First-principles data

an isolated Ru adatom at the B-type step (triangular microfacet) on Cu(111) was studied in GGA-PBEsol (remark: the adatom is metastable, as it's lower once it enters or rearranges the surface), where its E(step foot) − E(terrace) equals -1.139 eV.